Simulation summary

## a rearranged form of fluorinated hexagonal La2O3(0001), with F, after replacing 1.7 O per nm² by 2 F each, 1.20 nm² cell
rev-vdW-DF2//r2SCAN+rVV10 results
E$_{vac}$(modified) − E$_{vac}$(unmodified), each relative to the potential deep in the slab: 0.31 eV

## initially bare Ge(100), with buckled dimers (p(2×2)), after adsorbing 7.8 I per nm², 1.28 nm² cell
rev-vdW-DF2//r2SCAN+rVV10 results
remark: a rebuilt layer, which a real surface needn't reach; r2SCAN+rVV10 missed its lab check on level shifts
E$_{vac}$(modified) − E$_{vac}$(unmodified), each relative to the potential deep in the slab: 0.91 eV

## 4H-SiC(0001), with one H on each top Si atom, after adsorbing 6.1 HF per nm², 0.98 nm² cell
r2SCAN+rVV10 results
remark: a rebuilt layer, which a real surface needn't reach; on the hexagonally stacked one of this polytype's two terraces; this method missed its lab check on level shifts
E$_{vac}$(modified) − E$_{vac}$(unmodified), each relative to the potential deep in the slab: 0.60 eV